Computed values

[r2SCAN shifted to the HSE06 gap] K3ZnB5O10 [P21/c]: RI (long-wavelength limit) = 1.54, high-frequency relative permittivity = 2.36, refractive index at 589 nm = 1.55, optical birefringence (λ → ∞) = 0.014, Δn(589 nm) = 0.014, Abbe coefficient = 72
[r2SCAN+rVV10 shifted to the HSE06 gap] LiNpSn2Cl8 [P-1]: RI (long-wavelength limit) = 1.91, high-frequency relative permittivity = 3.65, refractive index at 589 nm = 1.96, optical birefringence (λ → ∞) = 0.065, Δn(589 nm) = 0.078, Abbe coefficient = 25